Calculated properties

Formula & Space group & Case & Method & Remark & Result \\
\hline
O3-sodium titanium disulfide & R$\bar{3}$m & neutral titanium monovacancy, 28-atom simulation cell & PBEsol & - & electronic density of states near the Fermi level (within about 0.4 eV) 0.367 states/eV per atom \\
PuIr3B2 & P6/mmm & - & PBEsol & doubtful & electronic density of states near the Fermi level (within about 0.4 eV) 1.014 states/eV per atom; spin polarization around the Fermi energy 78.91 % \\
cubic Laves phase Ni$_{2}$Np & - & iron atom occupying a nickel lattice site, x_Fe = 25% & r2SCAN & doubtful & electronic density of states near the Fermi level (within about 0.4 eV) 1.190 states/eV per atom; spin polarization around the Fermi energy 55.78 %; net magnetic moment of the simulation cell (spin only) 5.538 μB; largest on-site spin moment 3.853 μB \\
Ru$_{2}$TaTi$_{3}$ & P4/mmm & neutral antisite tantalum on the ruthenium sublattice, 24-atom simulation cell & r2SCAN & - & electronic density of states near the Fermi level (within about 0.4 eV) 0.790 states/eV per atom \\